Simulation summary

Formula & Symmetry & System & Theory & Result \\
\hline
ordered Sc₀.₁₂₅Al₀.₈₇₅N(021) surface & Cm & top layer Al₄N₃, then N and, on the other side, top layer ScAl₃N₄, then N & r2SCAN & mean specific surface energy 2.10 J/m^2; occupied surface-state energy relative to the VBM 0.77 eV; offset of the empty surface band minimum below the bulk CBM 1.29 eV; average isotropic surface stress (positive = tensile) -1.0 N/m \\
Gd1 Sn4 Ti6(101̄1) surface & R3̄m & top layer Gd, then TiSn and, on the other side, top layer TiSn, then Sn & r2SCAN & mean specific surface energy 1.46 J/m^2; average isotropic surface stress (positive = tensile) 1.3 N/m \\
NdFe2Si2 & I4/mmm & (101) surface, ending in Nd over Fe and, on the other side, ending in Fe over Si & r2SCAN & mean specific surface energy 1.80 J/m^2; average isotropic surface stress (positive = tensile) 0.0 N/m \\
3R-CaGe₂(0001) surface & - & top layer Ca, then Ge and, on the other side, top layer Ge, then Ge & r2SCAN & mean specific surface energy 1.40 J/m^2; average isotropic surface stress (positive = tensile) -0.1 N/m \\